trigonal Sc3Cu2Zn [P-3m1, trigonal]
functional: PBEsol
density of states within about 0.4 eV of the Fermi energy: 0.878 states/eV per atom

HfTi3Ge2Si6 [C2], Sb substituting for Ge (10-fold site), 1 in 6
functional: HISS
density of states within about 0.4 eV of the Fermi energy: 0.244 states/eV per atom

tetragonal La12Y3In [P4/mmm, tetragonal], neutral vacant La site (VLa) (site 3 of 5), 32-atom supercell
functional: PBEsol
density of states within about 0.4 eV of the Fermi energy: 1.424 states/eV per atom

monoclinic Sn5Te6 [C2/m, monoclinic]
functional: optB88-vdW
density of states within about 0.4 eV of the Fermi energy: 0.532 states/eV per atom

rhombohedral Ag7In6 [R-3m, rhombohedral], neutral vacant In site (VIn) (8-fold site), 26-atom supercell
functional: r²SCAN+SOC
density of states within about 0.4 eV of the Fermi energy: 0.340 states/eV per atom

cubic Nb3Au [Pm-3n, cubic], Sb replacing Nb (SbNb), with 2.08% antimony
functional: r2SCAN
density of states within about 0.4 eV of the Fermi energy: 1.052 states/eV per atom

rhombohedral MoNiAl10 [R-3, rhombohedral], Pd replacing Ni (PdNi), 1 in every 4 substituted
functional: r²SCAN+rVV10
density of states within about 0.4 eV of the Fermi energy: 0.471 states/eV per atom

hexagonal Pd3Au3Ga2 [P-62m, hexagonal], Zn replacing Pd (ZnPd), 1 in every 9 substituted
functional: HSE06
density of states within about 0.4 eV of the Fermi energy: 0.303 states/eV per atom

tetragonal NbZn2Al [P4/mmm, tetragonal], neutral N at an interstitial site (N_i), 32-atom supercell
functional: r2SCAN
density of states within about 0.4 eV of the Fermi energy: 0.272 states/eV per atom

Co3Al3Si [R-3m], neutral Si-on-Co antisite, 28-atom cell
functional: HSE06
density of states within about 0.4 eV of the Fermi energy: 0.248 states/eV per atom
spin polarization ratio near the Fermi energy: 3.04 %
net spin magnetisation per cell: 7.26 Bohr magnetons
max. atomic spin moment m_s: 0.923 Bohr magnetons

tetragonal Sc3HfCu2 [P4/mmm, tetragonal]
functional: r²SCAN+SOC
density of states within about 0.4 eV of the Fermi energy: 0.904 states/eV per atom

Ti3CrC4 [R-3m], Sc substituting for Ti (site 2 of 2), 1 in 12
functional: HSE06
density of states within about 0.4 eV of the Fermi energy: 0.177 states/eV per atom
spin polarization ratio near the Fermi energy: 48.44 %
net spin magnetisation per cell: 7.082 Bohr magnetons
max. atomic spin moment m_s: 2.170 Bohr magnetons

Mg4LaY [F-43m]
functional: rVV10
density of states within about 0.4 eV of the Fermi energy: 1.063 states/eV per atom

monoclinic Ca3PtPd2Ni6 [C2/m, monoclinic], Co replacing Ni (CoNi), 1 in every 18 substituted
functional: HSE06
density of states within about 0.4 eV of the Fermi energy: 0.270 states/eV per atom
spin polarization ratio near the Fermi energy: -20.81 %
net spin magnetisation per cell: 11.35 Bohr magnetons
max. atomic spin moment m_s: 2.160 Bohr magnetons

Zr2Si2TeSe [P4mm], Ge substituting for Si, 1 in 8
functional: r²SCAN+rVV10
density of states within about 0.4 eV of the Fermi energy: 0.156 states/eV per atom

triclinic Y3NiAl3 [P-1, triclinic], neutral vacant Al site (VAl) (next to 2 Al and 3 Ni), 28-atom supercell
functional: r²SCAN+rVV10
density of states within about 0.4 eV of the Fermi energy: 0.764 states/eV per atom

Nb3N [Pnma], Ti substituting for Nb (14-fold site), 1 in 24
functional: N12
density of states within about 0.4 eV of the Fermi energy: 0.588 states/eV per atom

rhombohedral ZrNb5N6 [R32, rhombohedral], neutral vacant N site (VN), 48-atom supercell
functional: PBEsol
density of states within about 0.4 eV of the Fermi energy: 0.321 states/eV per atom

hexagonal MnRhP [P-62m, hexagonal]
functional: HSE06
density of states within about 0.4 eV of the Fermi energy: 0.373 states/eV per atom
spin polarization ratio near the Fermi energy: -14.69 %
max. atomic spin moment m_s: 4.008 Bohr magnetons

Nb5Si3 [P63/mcm]
functional: N12
density of states within about 0.4 eV of the Fermi energy: 0.737 states/eV per atom

hexagonal LaGa3 [P63/mmc, hexagonal], neutral La-on-Ga antisite defect (LaGa), 24-atom supercell
functional: HSEsol
density of states within about 0.4 eV of the Fermi energy: 0.319 states/eV per atom

Hf4S2Se5Te [P3m1], neutral Se-on-S antisite (site 2 of 2), 48-atom cell
functional: LDA
density of states within about 0.4 eV of the Fermi energy: 0.163 states/eV per atom

tetragonal La4SbSe3 [I4/mmm, tetragonal]
functional: vdW-DF3-opt2
density of states within about 0.4 eV of the Fermi energy: 0.539 states/eV per atom

hexagonal CaAl2Si2 [P63/mmc, hexagonal], Pb replacing Si (PbSi), 1 in every 12 substituted
functional: r2SCAN
density of states within about 0.4 eV of the Fermi energy: 0.156 states/eV per atom

tetragonal Ca3Ni4Cu4 [I-42m, tetragonal], Fe replacing Cu (FeCu), 1 in every 12 substituted
functional: r²SCAN+rVV10
density of states within about 0.4 eV of the Fermi energy: 0.495 states/eV per atom
spin polarization ratio near the Fermi energy: -22.23 %
net spin magnetisation per cell: 4.308 Bohr magnetons
max. atomic spin moment m_s: 3.130 Bohr magnetons

YSc3Ni4 [R-3m], neutral Sc-on-Ni antisite (11-fold site), 32-atom cell
functional: HSE06
density of states within about 0.4 eV of the Fermi energy: 0.554 states/eV per atom

trigonal YPd3AuB [P-31m, trigonal]
functional: PBEsol
density of states within about 0.4 eV of the Fermi energy: 0.373 states/eV per atom

rhombohedral Ti3CoS6 [R-3, rhombohedral], neutral Co-on-S antisite defect (CoS), 30-atom supercell
functional: PBEsol
density of states within about 0.4 eV of the Fermi energy: 0.553 states/eV per atom
spin polarization ratio near the Fermi energy: -9.68 %
net spin magnetisation per cell: 2.605 Bohr magnetons
max. atomic spin moment m_s: 1.710 Bohr magnetons

orthorhombic Sc5Fe2Cu [Fmmm, orthorhombic]
functional: PBEsol
density of states within about 0.4 eV of the Fermi energy: 1.117 states/eV per atom

rhombohedral Ag2Ga3Al6 [R-3m, rhombohedral], neutral Ga-on-Ag antisite defect (GaAg), 44-atom supercell
functional: optPBE-vdW
density of states within about 0.4 eV of the Fermi energy: 0.340 states/eV per atom

cubic Nb6FeSn [Pm-3, cubic], Ti replacing Nb (TiNb), 1 in every 24 substituted
functional: PBEsol
remark: doubtful
density of states within about 0.4 eV of the Fermi energy: 0.974 states/eV per atom
spin polarization ratio near the Fermi energy: 1.11 %
net spin magnetisation per cell: 0.279 Bohr magnetons
max. atomic spin moment m_s: 1.197 Bohr magnetons

monoclinic Sn3Ge2 [Cm, monoclinic], Sb replacing Sn (SbSn) (site 6 of 6), 1 in every 18 substituted
functional: HSE06
density of states within about 0.4 eV of the Fermi energy: 0.377 states/eV per atom